Simulation summary

- Ni<sub>2</sub>PdSn<sub>2</sub> (space group P3m1), +1% biaxial strain in the (0001) plane: MVS density of states within about 0.2 eV of the Fermi level 0.443 states/eV per atom
- Mn<sub>2</sub>MoN (space group R3m): N12 density of states within about 0.2 eV of the Fermi level 1.093 states/eV per atom, mean Fermi velocity 2.447 10⁵ m/s, spin polarisation near the Fermi level -6.40 %, largest spin moment on one atom 1.134 μB, energy relative to the P-6m2 structure 38.91 meV/atom
- In<sub>3</sub>P<sub>2</sub>Sb (space group I4/mmm), at 2 GPa: r2SCAN-L density of states within about 0.2 eV of the Fermi level 0.514 states/eV per atom
- ZrTaSe<sub>2</sub>Te<sub>2</sub> (space group P-3m1), at 2 GPa: r2SCAN+D3(BJ) density of states within about 0.2 eV of the Fermi level 0.455 states/eV per atom
- Ru<sub>5</sub>Co<sub>3</sub>PtNi (space group P4mm): DFT-LDA density of states within about 0.2 eV of the Fermi level 1.369 states/eV per atom, spin polarisation near the Fermi level -0.02 %, largest spin moment on one atom 0.641 μB
- RuPt (space group Pmma): LAK density of states within about 0.2 eV of the Fermi level 1.510 states/eV per atom, mean Fermi velocity 3.108 10⁵ m/s
- Y<sub>2</sub>HfCu<sub>6</sub> (space group P6/mmm): GGA-PBEsol density of states within about 0.2 eV of the Fermi level 0.685 states/eV per atom, shear modulus (Hill average) 27.17 GPa, Young's modulus (Hill average) 74.88 GPa, elastic constant C11 169.4 GPa, elastic constant C12 119.9 GPa, elastic constant C13 73.71 GPa
- Hg<sub>2</sub>PbBi<sub>5</sub> (space group Cm), +2.4% biaxial strain in the (010) plane: OFR2 density of states within about 0.2 eV of the Fermi level 0.482 states/eV per atom